DFT results

At the r2SCAN level, Al<sub>3</sub>CuAg<sub>4</sub> (space group P2/m, monoclinic) shows a volume of 15.7 Å³ per atom.
According to PBEsol, FeTlCl<sub>6</sub> (space group R-3, rhombohedral) has a formation energy of -0.67 eV per atom.
At the RPA@r²SCAN level, AuCrZr<sub>2</sub> (space group P4/mmm, tetragonal) shows a formation energy of -0.20 eV per atom.
At the PBEsol level, SrBaGeS<sub>4</sub> (space group P2<sub>1</sub>/m, monoclinic) (uniaxial [100] strain of -2.4%, laterally clamped) shows a hole mass (harmonic mean over directions) of 0.559 m_e, an energy relative to the unstrained cell of 3.521 meV/atom and a uniaxial stress, positive in tension of -1.615 GPa.
According to LDA+U, 1T-Gd<sub>2</sub>CCl<sub>2</sub> has a net magnetic moment of 2.80 μB per atom.
According to PET-OMat-S (machine-learned potential), PbRh<sub>2</sub>Cr (space group I4/mmm, tetragonal) has a volume of 16.2 Å³ per atom.
At the PBEsol level, Pb<sub>2</sub>In<sub>4</sub>RhLa<sub>2</sub> (space group I4/mmm, tetragonal) (lattice parameters set to La<sub>2</sub>RhIn<sub>4</sub>Ge<sub>2</sub> values) shows a bulk modulus of 108 GPa.
According to r2SCAN, Al<sub>4</sub>AsSb<sub>3</sub> (space group Pc, monoclinic) has a formation energy of -0.33 eV per atom.